First-principles data

Within PBEsol on HSE06 geometries, the O_i defect in 4H-SiC in P6_3mc, no. 186 (4H stacking, Q = -1 e, electron spin 1/2, symmetry ≈ Cs) (remark: this charge is never the stable one; probably depends on the cell's size) is found to have a total spin population on the C atoms of 0.33 electrons, a total spin population on the O atoms of 0.01 electrons and a total spin population on the Si atoms of 0.67 electrons.
The (C_N–O_i) defect complex in β-Si3N4 in P6_3/m, no. 176 (+2 charge state, spin-1/2, at the N site with 3 Si neighbors at an average distance of 1.73 Å, near-C1 symmetry) was studied in r2SCAN on HSE06 geometries, where its total spin population on the C atoms equals 0.70 electrons, its total spin population on the N atoms equals 0.17 electrons, its total spin population on the O atoms equals 0.05 electrons and its total spin population on the Si atoms equals 0.08 electrons.
Within PBEsol on HSE06 geometries, the C_i defect in Si (charge state -1, total spin 1/2, point group approx. Cs) is found to have a total spin population on the C atoms of 0.01 electrons and a total spin population on the Si atoms of 0.99 electrons.
Within r2SCAN on HSE06 geometries, the C_O defect in ferroelectric orthorhombic HfO2 (-1 charge state, spin-1/2, at the O site with 4 Hf neighbors at an average distance of 2.18 Å, near-C1 symmetry) (remark: the electron may be partly the host's own) is found to have a total spin population on the C atoms of 0.66 electrons, a total spin population on the Hf atoms of 0.13 electrons and a total spin population on the O atoms of 0.21 electrons.
Within PBEsol on HSE06 geometries, the (N_C–Vac_C) defect complex in diamond (C) (charge state -2, total spin 1/2, point group approx. Cs) is found to have a total spin population on the C atoms of 0.99 electrons and a total spin population on the N atoms of 0.01 electrons.
Within r2SCAN on HSE06 geometries, the (C_O–F_i) defect complex in alpha-quartz SiO2 in P3_221, no. 154 (q = 0, S = 1/2, approximately C1 symmetry) is found to have a total spin population on the C atoms of 0.76 electrons, a total spin population on the F atoms of 0.11 electrons, a total spin population on the O atoms of 0.10 electrons and a total spin population on the Si atoms of 0.03 electrons.
Within r2SCAN on HSE06 geometries, the C_i defect in β-Ga2O3 (charge state +3, total spin 1/2, point group approx. Cs) (remark: this charge is never the stable one) is found to have a total spin population on the C atoms of 0.57 electrons, a total spin population on the Ga atoms of 0.08 electrons and a total spin population on the O atoms of 0.35 electrons.